Computed values

* Ge2Si3 (space group R3m): PBE E_form 0.02 eV per atom
* Pb₂AsVO₆ (space group Amm2): SCAN (remark: doubtful: it includes the strain energy of another functional's geometry) E_form -1.77 eV per atom
* YInO₃ (space group R32): PBE E_form -2.50 eV per atom
* WTe₂, 2D form: PET-OMat-S (machine-learned potential) E_form -0.09 eV per atom
* Hf8Al2C3N3 (space group P3m1): PBEsol (remark: doubtful: it includes the strain energy of another functional's geometry) E_form -1.35 eV per atom
* cubic HfO₂: LDA (remark: doubtful: it includes the strain energy of another functional's geometry) E_form -3.96 eV per atom; vs measured: HfO2 (monoclinic, P21/c): formation enthalpy = -1144.7 kJ/mol (298 K)
* LiCuIn₂ (space group F4̄3m): LDA (remark: doubtful: it includes the strain energy of another functional's geometry) E_form -0.04 eV per atom
* GeSnSe2Te (space group R3m): LDA (remark: doubtful: it includes the strain energy of another functional's geometry) E_form -0.21 eV per atom